crystal	symmetry	method	remark	result
ordered SnSSe₀.₂₅Te₀.₇₅	Cm	PBEsol	-	volume 26.8 Å³/atom
ordered PbGe₀.₅Sn₀.₅	P3m1	rSCAN	doubtful: it includes the strain energy of another functional's geometry	formation energy 0.20 eV/atom